Simulation summary

- CH₃CH₂OH* → CH₃CHOH* + H* step on iridium(111) carrying 2.5 preadsorbed N,N'-dimethylacetamidinate (Me-amd) ligands per nm², 1.61 nm² cell, Me-amd: N,N'-dimethylacetamidinate: rev-vdW-DF2 (remark: this method missed its lab check on clean surfaces' barriers; it binds differently on the clean surface; the clean surface's cell may differ in width) ETS(covered) − ETS(clean), both relative to the gas phase 0.16 eV
- reaction Rh(acac)(cod)* + O* → Rh(CH3C(O)CHC(CH2)O)(cod)* + OH* on Rh(111) precovered with 7.6 O per nm², 1.57 nm² cell, acac: acetylacetonate, cod: 1,5-cyclooctadiene: rev-vdW-DF2 (remark: this method missed its lab check on clean surfaces' barriers; the layer has a lower arrangement that the search missed; the layer rearranges into a higher form than its reference, and a lower one may exist; the search may have missed a lower arrangement of the layer; the clean surface's cell may differ in width; it binds differently on the clean surface) ETS(covered) − ETS(clean), both relative to the gas phase 2.16 eV